According to PBE+D3(BJ), In3GaSe4 (Cm) (+2.4% uniaxial strain along [010]) has an a of 16.49 angstrom, a lattice parameter b of 4.060 angstrom, a unit-cell parameter c of 6.839 angstrom, a calculated density of 5.341 g/cm3, a mean nearest-neighbour (NN) spacing of 2.592 angstrom and a shortest Se nearest-neighbour distance of 2.483 angstrom.